First-principles data

| Compound | Symmetry | Theory | Result |
|---|---|---|---|
| Zn<sub>2</sub>Fe<sub>3</sub>VO<sub>8</sub> | C2/m | r²SCAN+U | 2p-projected electron count per O site in the occupied bands 5.2; centroid of the occupied O 2p PDOS (E<sub>VBM</sub> = 0) -4.29 eV |
| MgBeSi<sub>2</sub>P<sub>4</sub> | I-4 | r²SCAN | linear pressure coefficient of E<sub>g</sub> -26.1 meV/GPa; calculated hydrostatic deformation potential of the gap (dE_g/dlnV) 2.30 eV; calculated dE_g^dir/d ln V 2.30 eV; bulk modulus of elasticity 88.0 GPa |
| Pb<sub>3</sub>In<sub>2</sub>Cl<sub>8</sub> | C2/m | r²SCAN+rVV10 shifted to the HSE06 gap | principal index of refraction at λ = 589 nm with vibration direction 11° from c 2.13; n (E ∥ b, λ = 589 nm) 2.13; n(589 nm) at 11° from the a axis 2.16 |
| CsTl2ZnBr5 | I4/mcm | r²SCAN+rVV10 | energy separation between the two highest valence bands 0.00 eV |
| Ba3AgZn3 | C2/m | r²SCAN | 5p-projected electron count per Ba site in the occupied bands 6.0; barium 5p band centre (filled states only, Fermi level at zero) -14.26 eV; 4d-projected electron count per Ag site in the occupied bands 9.9; silver 4d band centre (filled states only, Fermi level at zero) -5.04 eV; 3d-projected electron count per Zn site in the occupied bands 10; zinc 3d band centre (filled states only, Fermi level at zero) -7.39 eV |
| Rb2SeTe2U | C2/m, #12 | r²SCAN+rVV10 | electron DOS mass m<sub>de</sub> 11 m₀; CB effective density of states at 300 K 9.6e+20 cm^-3; energy difference from the first conduction band to the next with the same spin 0.00 eV; hole mass 10 m₀; effective hole mass for density of states calculations 10 m₀; hole effective density of states (Nv) at 300 K 8.1e+20 cm^-3 |
| CaMg<sub>30</sub>TiO<sub>32</sub> | P4/mmm | r²SCAN+U | μ_0M_s 0.038 T |
| FrCuNpTe<sub>3</sub> | Cmcm | r²SCAN+rVV10 | hole effective mass along a 0.80 m₀; m<sub>h</sub>* along c 3.4 m₀; hole mass along the b-axis 12 m₀ |